DFT results

crystal & case & functional & remark & result \\
\hline
O vacancy in the vicinity of the a-HfO2/a-La2O3 interface & 5.4 Å from interface 1 in a-HfO2, coordinated by 3 Hf & HSE & one site in one model; a metastable level; the carrier is trapped on other atoms nearby; this method missed its lab check; includes rebonding & vertical CTL (-2 → -1) referenced to the VBM of a-La2O3 2.45 eV; lattice relaxation energy following the vertical -2 → -1 transition 1.24 eV; mass-weighted displacement ΔQ between charge states -1 and -2 29.7 amu^½ Å \\
O vacancy in the vicinity of the a-SiO2/a-La2O3 interface & 3.3 Å from interface 1 in a-SiO2, coordinated by 2 Si & HSE & one site in one model; a metastable level; this method missed its lab check; includes rebonding & vertical CTL (+1 → 0) referenced to the VBM of a-La2O3 3.48 eV; lattice relaxation energy following the vertical +1 → 0 transition 3.21 eV; mass-weighted displacement ΔQ between charge states +1 and 0 10.9 amu^½ Å \\